monoclinic HfO2 in P21/c, N on O's site next to Si on Hf's site, in its lowest form at each charge
functional: DFT-r2SCAN
remark: the supercell may bias an open shell's anisotropy; not checked against measurements
lowest principal value of the elastic dipole (positive if it expands the crystal) (charge +2, Fermi level at the valence band top): -9.2 eV
middle principal value of the elastic dipole (positive if it expands the crystal) (charge +2, Fermi level at the valence band top): 2.2 eV
highest principal value of the elastic dipole (positive if it expands the crystal) (charge +2, Fermi level at the valence band top): 15.2 eV

α-Ge, interstitial arsenic atom (As_{i}), lowest-energy structure on the migration pathway
functional: DFT-PBEsol
remark: a rival form or path lies close; the same calculation in r2SCAN missed its lab check
lowest principal value of the elastic dipole (positive if it expands the crystal) (charge +1, Fermi level at the valence band top): 9.4 eV
middle principal value of the elastic dipole (positive if it expands the crystal) (charge +1, Fermi level at the valence band top): 10.3 eV
highest principal value of the elastic dipole (positive if it expands the crystal) (charge +1, Fermi level at the valence band top): 18.1 eV

α-quartz SiO2 in No. 154, carbon–boron defect pair (C_{O}–B_{Si}), ground-state structure at each charge state q
functional: DFT-r2SCAN
remark: the supercell may bias an open shell's anisotropy; not checked against measurements
lowest principal value of the elastic dipole (positive if it expands the crystal) (charge 0): -12.9 eV
middle principal value of the elastic dipole (positive if it expands the crystal) (charge 0): -1.2 eV
highest principal value of the elastic dipole (positive if it expands the crystal) (charge 0): 10.3 eV

wurtzite ZnO in No. 186, vacancy–nitrogen defect pair (V_{O}–N_{O}), ground-state structure at each charge state q
functional: DD-r²SCAN
remark: not checked against measurements
lowest principal value of the elastic dipole (positive if it expands the crystal) (charge +1, Fermi level at the valence band top): 9.8 eV
middle principal value of the elastic dipole (positive if it expands the crystal) (charge +1, Fermi level at the valence band top): 12.6 eV
highest principal value of the elastic dipole (positive if it expands the crystal) (charge +1, Fermi level at the valence band top): 13.7 eV

body-centered cubic Nb, silicon-vacancy complex (V_{Nb}–Si_{Nb}), lowest-energy structure on the migration pathway
functional: DFT-PBEsol
remark: this method missed its lab check
lowest principal value of the elastic dipole (positive if it expands the crystal): -16.5 eV
middle principal value of the elastic dipole (positive if it expands the crystal): -16.5 eV
highest principal value of the elastic dipole (positive if it expands the crystal): -13.2 eV

WC-type TaN, chlorine atom occupying a nitrogen lattice site (Cl_{N})
functional: DFT-PBEsol
remark: not checked against measurements
lowest principal value of the elastic dipole (positive if it expands the crystal): 17.9 eV
middle principal value of the elastic dipole (positive if it expands the crystal): 17.9 eV
highest principal value of the elastic dipole (positive if it expands the crystal): 19.7 eV

B20 CoSi in P213, Zr on Co's site
functional: DFT-PBEsol
remark: not checked against measurements
lowest principal value of the elastic dipole (positive if it expands the crystal): 22.6 eV
middle principal value of the elastic dipole (positive if it expands the crystal): 22.6 eV
highest principal value of the elastic dipole (positive if it expands the crystal): 30.1 eV

hafnon (HfSiO4), interstitial gallium atom (Ga_{i}), lowest-energy structure on the migration pathway
functional: DFT-PBEsol
remark: not checked against measurements
lowest principal value of the elastic dipole (positive if it expands the crystal) (charge +1, Fermi level at the valence band top): 6.9 eV
middle principal value of the elastic dipole (positive if it expands the crystal) (charge +1, Fermi level at the valence band top): 16.6 eV
highest principal value of the elastic dipole (positive if it expands the crystal) (charge +1, Fermi level at the valence band top): 22.0 eV

beta-Si3N4 in No. 176, germanium atom occupying a nitrogen lattice site (Ge_{N}), ground-state structure at each charge state q
functional: DD-r²SCAN
remark: not checked against measurements
lowest principal value of the elastic dipole (positive if it expands the crystal) (charge +3, Fermi level at the valence band top): -11.5 eV
middle principal value of the elastic dipole (positive if it expands the crystal) (charge +3, Fermi level at the valence band top): 9.2 eV
highest principal value of the elastic dipole (positive if it expands the crystal) (charge +3, Fermi level at the valence band top): 19.0 eV

monoclinic gallium(III) oxide, Tc on the Ga site, in its lowest form at each charge
functional: DD-r²SCAN
remark: the supercell may bias an open shell's anisotropy; not checked against measurements
lowest principal value of the elastic dipole (positive if it expands the crystal) (charge +1, Fermi level at the valence band top): 3.7 eV
middle principal value of the elastic dipole (positive if it expands the crystal) (charge +1, Fermi level at the valence band top): 5.4 eV
highest principal value of the elastic dipole (positive if it expands the crystal) (charge +1, Fermi level at the valence band top): 5.7 eV

Si2N2O in Cmc21, interstitial P, in the lowest form on its migration path
functional: DFT-PBEsol
remark: not checked against measurements
lowest principal value of the elastic dipole (positive if it expands the crystal) (charge -1, Fermi level at the valence band top): 3.0 eV
middle principal value of the elastic dipole (positive if it expands the crystal) (charge -1, Fermi level at the valence band top): 6.8 eV
highest principal value of the elastic dipole (positive if it expands the crystal) (charge -1, Fermi level at the valence band top): 18.3 eV

zinc-blende GaAs, vacancy–nitrogen defect pair (V_{As}–N_{As}), ground-state structure at each charge state q
functional: DFT-HSE06
lowest principal value of the elastic dipole (positive if it expands the crystal) (charge -1, Fermi level at the valence band top): -29.7 eV
middle principal value of the elastic dipole (positive if it expands the crystal) (charge -1, Fermi level at the valence band top): -28.1 eV
highest principal value of the elastic dipole (positive if it expands the crystal) (charge -1, Fermi level at the valence band top): -13.9 eV

bixbyite In2O3 in No. 206, interstitial arsenic atom (As_{i}), lowest-energy structure on the migration pathway
functional: DFT-r2SCAN
remark: a rival form or path lies close; not checked against measurements
lowest principal value of the elastic dipole (positive if it expands the crystal) (charge +3, Fermi level at the valence band top): 16.7 eV
middle principal value of the elastic dipole (positive if it expands the crystal) (charge +3, Fermi level at the valence band top): 16.7 eV
highest principal value of the elastic dipole (positive if it expands the crystal) (charge +3, Fermi level at the valence band top): 28.4 eV

3C-SiC in F-43m, interstitial As, in the lowest form on its migration path
functional: DFT-PBEsol
remark: a rival form or path lies close; not checked against measurements
lowest principal value of the elastic dipole (positive if it expands the crystal) (charge +1, Fermi level at the valence band top): 30.3 eV
middle principal value of the elastic dipole (positive if it expands the crystal) (charge +1, Fermi level at the valence band top): 33.5 eV
highest principal value of the elastic dipole (positive if it expands the crystal) (charge +1, Fermi level at the valence band top): 48.2 eV

wurtzite AlN in No. 186, interstitial tungsten atom (W_{i}), lowest-energy structure on the migration pathway
functional: DFT-r2SCAN
remark: the supercell may bias an open shell's anisotropy; not checked against measurements
lowest principal value of the elastic dipole (positive if it expands the crystal) (charge +2, Fermi level at the valence band top): 12.6 eV
middle principal value of the elastic dipole (positive if it expands the crystal) (charge +2, Fermi level at the valence band top): 22.7 eV
highest principal value of the elastic dipole (positive if it expands the crystal) (charge +2, Fermi level at the valence band top): 28.6 eV

alpha-Al, palladium-vacancy complex (V_{Al}–Pd_{Al}), lowest-energy structure on the migration pathway
functional: RPBE
remark: a rival form or path lies close; the same calculation in PBEsol missed its lab check
lowest principal value of the elastic dipole (positive if it expands the crystal): -5.8 eV
middle principal value of the elastic dipole (positive if it expands the crystal): -4.2 eV
highest principal value of the elastic dipole (positive if it expands the crystal): -4.0 eV

Cu2O in Pn-3m, Mg on Cu's site, in its lowest form at each charge
functional: DFT-HSE06
remark: the supercell may bias an open shell's anisotropy; not checked against measurements
lowest principal value of the elastic dipole (positive if it expands the crystal) (charge 0): -6.8 eV
middle principal value of the elastic dipole (positive if it expands the crystal) (charge 0): -6.1 eV
highest principal value of the elastic dipole (positive if it expands the crystal) (charge 0): -3.8 eV

rock-salt TiC in No. 225, vacancy–boron defect pair (V_{C}–B_{C}), lowest-energy structure on the migration pathway
functional: RPBE
remark: a rival form or path lies close; not checked against measurements
lowest principal value of the elastic dipole (positive if it expands the crystal): 4.0 eV
middle principal value of the elastic dipole (positive if it expands the crystal): 4.6 eV
highest principal value of the elastic dipole (positive if it expands the crystal): 5.8 eV

alpha-Al2O3 in R-3c, interstitial H, in its lowest form at each charge
functional: DFT-r2SCAN
remark: not checked against measurements
lowest principal value of the elastic dipole (positive if it expands the crystal) (charge +1, Fermi level at the valence band top): -0.8 eV
middle principal value of the elastic dipole (positive if it expands the crystal) (charge +1, Fermi level at the valence band top): 3.6 eV
highest principal value of the elastic dipole (positive if it expands the crystal) (charge +1, Fermi level at the valence band top): 12.0 eV

hexagonal La2O3, manganese atom occupying a lanthanum lattice site (Mn_{La}), ground-state structure at each charge state q
functional: DFT-r2SCAN
remark: the supercell may bias an open shell's anisotropy; not checked against measurements
lowest principal value of the elastic dipole (positive if it expands the crystal) (charge -1, Fermi level at the valence band top): -4.0 eV
middle principal value of the elastic dipole (positive if it expands the crystal) (charge -1, Fermi level at the valence band top): -4.0 eV
highest principal value of the elastic dipole (positive if it expands the crystal) (charge -1, Fermi level at the valence band top): -1.0 eV

C in No. 227, magnesium–boron defect pair (Mg_{C}–B_{C}), ground-state structure at each charge state q
functional: DD-r²SCAN
lowest principal value of the elastic dipole (positive if it expands the crystal) (charge +1, Fermi level at the valence band top): 31.1 eV
middle principal value of the elastic dipole (positive if it expands the crystal) (charge +1, Fermi level at the valence band top): 31.1 eV
highest principal value of the elastic dipole (positive if it expands the crystal) (charge +1, Fermi level at the valence band top): 31.7 eV

MgO in No. 225, vacancy–nitrogen defect pair (V_{Mg}–N_{O}), ground-state structure at each charge state q
functional: DFT-HSE06
remark: the supercell may bias an open shell's anisotropy; not checked against measurements
lowest principal value of the elastic dipole (positive if it expands the crystal) (charge -1, Fermi level at the valence band top): 3.0 eV
middle principal value of the elastic dipole (positive if it expands the crystal) (charge -1, Fermi level at the valence band top): 3.0 eV
highest principal value of the elastic dipole (positive if it expands the crystal) (charge -1, Fermi level at the valence band top): 10.0 eV

diamond cubic Si in No. 227, nitrogen–boron defect pair (N_{Si}–B_{Si}), ground-state structure at each charge state q
functional: DFT-r2SCAN
lowest principal value of the elastic dipole (positive if it expands the crystal) (charge -1, Fermi level at the valence band top): -25.9 eV
middle principal value of the elastic dipole (positive if it expands the crystal) (charge -1, Fermi level at the valence band top): -25.9 eV
highest principal value of the elastic dipole (positive if it expands the crystal) (charge -1, Fermi level at the valence band top): -4.6 eV

InGaZnO4 in No. 10, cobalt atom occupying a gallium lattice site (Co_{Ga}), ordered cation distribution, stable (not metastable) configuration for each charge state
functional: DD-r²SCAN
remark: the spin is unsure; the supercell may bias an open shell's anisotropy; not checked against measurements
lowest principal value of the elastic dipole (positive if it expands the crystal) (charge +1, Fermi level at the valence band top): -0.9 eV
middle principal value of the elastic dipole (positive if it expands the crystal) (charge +1, Fermi level at the valence band top): -0.5 eV
highest principal value of the elastic dipole (positive if it expands the crystal) (charge +1, Fermi level at the valence band top): 1.0 eV